Calculated properties

Crystal; Symmetry; System; Method; Remark; Result
trigonal Ca₂Pd₆Sn; P3̄; neutral V_Pd, 27-atom supercell; r2SCAN meta-GGA; -; density of states within about 0.4 eV of the Fermi level 0.366 states/eV per atom
CaPtH4; Immm; (100) surface, 9.6 Å film; r2SCAN meta-GGA; -; ionization potential 5.29 eV
tetragonal Au₅Ag₄; I4/mmm; (100) face, d_slab = 8.6 Å; HSE06 hybrid DFT; doubtful; work function 4.53 eV
Li3CuCl4; R3m; (11-20) surface, 9.5 Å film; r2SCAN meta-GGA; -; calculated band gap 2.85 eV
rhombohedral Co₃Cu; R3̄m; (112̄0) face, d_slab = 3.7 Å; HSE06 hybrid DFT; -; calculated band gap 0.00 eV
Ag3Al5; P2/m; -; r2SCAN meta-GGA; -; density of states within about 0.4 eV of the Fermi level 0.290 states/eV per atom
Sn4Ge4Se3STe4; Cm; -; r2SCAN+rVV10; -; "mean distance from S to its nearest neighbour 2.491 Å; mean distance from Se to its nearest neighbour 2.572 Å"
orthorhombic MnRh₆Al₅; Cmmm; (010) face, d_slab = 6.3 Å; HSE06 hybrid DFT; -; "density of states within about 0.2 eV of the Fermi level 0.251 states/eV per atom; largest spin moment on one atom 4.170 μB"
Pb2SnSe2Te; P3m1; neutral Sn-on-Pb antisite (next to 3 Se and 3 Te), 24-atom cell, from the pure elements; HSE06 hybrid DFT; doubtful: the cells may differ in a second way, such as a distortion that only some of them made, so their differences needn't come from the stated change; formation energy 0.39 eV
In₂CoNiSb₂; -; (112̄0)-oriented film, approximately 9 Å thick, {110} in cubic notation, with copper replacing the outermost cobalt; optPBE-vdW; -; calculated band gap 0.00 eV
permingeatite (Cu₃SbSe₄); -; vanadium on the Sb site, 1 out of 4; DFT-LDA; doubtful: it includes the strain energy of another functional's geometry; substitution energy -1.03 eV
TaW3; Immm; (010) surface, 4.5 Å film; DFT (PBEsol); -; density of states within about 0.2 eV of the Fermi level 1.202 states/eV per atom